DFT results

Task: estimate the RPBE ΔSCF on r2SCAN+rVV10 geometries result for a surface W atom (bonded to H and 10 W, and to C of the adsorbate; level with the adsorbate-free surface's top heavy atom; one of 4 alike) beside reacted HfCp2Me2 (split into C10H10Hf (on W) and 2 × CH3 (on W)) on bare W(110) (coverage 0.88 per nm²) (remark: its lab check passed, but had no case like this; other products may be lower).
Answer: W 4f7/2 binding energy (referenced to the Fermi level, calibrated to one measured line) 31.21 eV and W 4f7/2 binding energy shift relative to the substrate peak -0.18 eV

Q: What does PBEsol ΔSCF on r2SCAN geometries give for a W atom (bonded to 1 O at 2.29 Å, 10 W at 2.60 to 3.35 Å and 1 Hf at 2.73 Å; in the electrode's outer plane) in a stack of amorphous HfO2 between W(110) electrodes (remark: atoms' shifts narrowly missed their lab check; one small model of the interface; the stack has a lower, rebuilt form)?
A: The W 4f7/2 binding energy relative to the Fermi level, calibrated to one measured line is 30.88 eV, the W 4f core-level shift (CLS) with respect to the mean line inside the electrode is -0.25 eV, the initial-state W 4f CLS (vs. electrode interior average) is -0.20 eV and the W 4f ΔBE (screening contribution, vs. electrode-interior average) is -0.05 eV.